Calculated properties

r2SCAN shifted to the HSE06 gap predicts that TlSr<sub>2</sub>ScO<sub>5</sub> (space group Ima2) has a RI (long-wavelength limit) of 2.02, an ion-clamped dielectric constant of 4.08, a RI at 589 nm of 2.11, a long-wavelength birefringence of 0.133, a birefringence Δn at 589 nm of 0.169 and a threshold energy for direct absorption of 1 per micrometer of 3.09 eV. r2SCAN shifted to the HSE06 gap predicts that K<sub>2</sub>AgH<sub>3</sub> (space group Cmce) has a RI (long-wavelength limit) of 1.86, an ion-clamped dielectric constant of 3.47, a RI at 589 nm of 1.95, a long-wavelength birefringence of 0.038, a birefringence Δn at 589 nm of 0.054 and a constringence of 14. r2SCAN+rVV10 shifted to the HSE06 gap gives C<sub>20</sub>H<sub>12</sub>N<sub>2</sub>O<sub>8</sub> (space group P-1) a RI (long-wavelength limit) of 1.90, an ion-clamped dielectric constant of 3.60, a RI at 589 nm of 2.08, a long-wavelength birefringence of 0.722, a birefringence Δn at 589 nm of 0.960 and a threshold energy for direct absorption of 1 per micrometer of 2.13 eV. r2SCAN+rVV10 shifted to the HSE06 gap gives Li<sub>2</sub>Ba<sub>2</sub>SbP (space group P-6m2) a RI (long-wavelength limit) of 2.84, an ion-clamped dielectric constant of 8.05, a RI at 589 nm of 3.80, a long-wavelength birefringence of 0.175, a birefringence Δn at 589 nm of 0.280 and a threshold energy for direct absorption of 1 per micrometer of 1.59 eV. r2SCAN+rVV10 shifted to the HSE06 gap gives KCuTcCl<sub>6</sub> (space group P-31c) a RI (long-wavelength limit) of 2.22, an ion-clamped dielectric constant of 4.92, a RI at 589 nm of 1.40, a long-wavelength birefringence of 0.645, a birefringence Δn at 589 nm of 0.896 and a threshold energy for direct absorption of 1 per micrometer of 1.33 eV. r2SCAN+rVV10 shifted to the HSE06 gap predicts that C<sub>12</sub>H<sub>12</sub>CuN<sub>2</sub>O<sub>6</sub> (space group Cc) has a RI (long-wavelength limit) of 1.67, an ion-clamped dielectric constant of 2.80, a RI at 589 nm of 1.70, a long-wavelength birefringence of 0.074, a birefringence Δn at 589 nm of 0.081 and a constringence of 36. r2SCAN+rVV10 shifted to the HSE06 gap predicts that C<sub>7</sub>H<sub>8</sub>ClNO<sub>2</sub> (space group P2<sub>1</sub>/c) has a RI (long-wavelength limit) of 1.76, an ion-clamped dielectric constant of 3.08, a RI at 589 nm of 1.80, a long-wavelength birefringence of 0.218, a birefringence Δn at 589 nm of 0.244 and a constringence of 24. r2SCAN+U shifted to the HSE06 gap predicts that ZnMo2O4 (space group P1) has a RI (long-wavelength limit) of 2.27, an ion-clamped dielectric constant of 5.17, a RI at 589 nm of 2.37, a long-wavelength birefringence of 0.021, a birefringence Δn at 589 nm of 0.030 and a threshold energy for direct absorption of 1 per micrometer of 3.11 eV. r2SCAN shifted to the HSE06 gap predicts that GaCr<sub>3</sub>S<sub>5</sub> (space group P1) has a RI (long-wavelength limit) of 3.02, an ion-clamped dielectric constant of 9.11, a RI at 589 nm of 3.65, a long-wavelength birefringence of 0.147, a birefringence Δn at 589 nm of 0.237 and a threshold energy for direct absorption of 1 per micrometer of 1.95 eV. r2SCAN shifted to the HSE06 gap gives LaAgCu<sub>2</sub>F<sub>8</sub> (space group I-4) a RI (long-wavelength limit) of 1.61, an ion-clamped dielectric constant of 2.58, a RI at 589 nm of 1.63, a long-wavelength birefringence of 0.069, a birefringence Δn at 589 nm of 0.081 and a constringence of 30. r2SCAN+rVV10 shifted to the HSE06 gap predicts that SbSCl (space group Pnma) has a RI (long-wavelength limit) of 2.69, an ion-clamped dielectric constant of 7.22, a RI at 589 nm of 2.92, a long-wavelength birefringence of 0.353, a birefringence Δn at 589 nm of 0.450 and a threshold energy for direct absorption of 1 per micrometer of 2.73 eV. r2SCAN+rVV10 shifted to the HSE06 gap gives Rb<sub>3</sub>Fe<sub>2</sub>S<sub>4</sub> (space group Pnma) a RI (long-wavelength limit) of 2.11, an ion-clamped dielectric constant of 4.46, a RI at 589 nm of 2.30, a long-wavelength birefringence of 0.315, a birefringence Δn at 589 nm of 0.515 and a threshold energy for direct absorption of 1 per micrometer of 2.50 eV. r2SCAN+rVV10 shifted to the HSE06 gap gives Ba<sub>2</sub>MnScS<sub>5</sub> (space group Cmc2<sub>1</sub>) a RI (long-wavelength limit) of 2.78, an ion-clamped dielectric constant of 7.74, a RI at 589 nm of 2.22, a long-wavelength birefringence of 0.338, a birefringence Δn at 589 nm of 0.660 and a threshold energy for direct absorption of 1 per micrometer of 1.07 eV. r2SCAN shifted to the HSE06 gap gives Ba3B6O11F2 (space group P21) a RI (long-wavelength limit) of 1.64, an ion-clamped dielectric constant of 2.70, a RI at 589 nm of 1.66, a long-wavelength birefringence of 0.039, a birefringence Δn at 589 nm of 0.040 and a constringence of 81. r2SCAN shifted to the HSE06 gap gives Li<sub>3</sub>Np<sub>2</sub>TiS<sub>6</sub> (space group C2/m) a RI (long-wavelength limit) of 3.05, an ion-clamped dielectric constant of 9.33, a RI at 589 nm of 2.03, a long-wavelength birefringence of 1.330, a birefringence Δn at 589 nm of 1.633 and a threshold energy for direct absorption of 1 per micrometer of 1.28 eV. r2SCAN shifted to the HSE06 gap predicts that NaAlMo<sub>2</sub>O<sub>8</sub> (space group P-3m1) has a RI (long-wavelength limit) of 1.92, an ion-clamped dielectric constant of 3.67, a RI at 589 nm of 1.96, a long-wavelength birefringence of 0.041, a birefringence Δn at 589 nm of 0.043 and a constringence of 29.